Computed values

PBE run on Cs2MoO2Cl4 in Imm2, no. 44 finished: calculated bandgap = 2.03 eV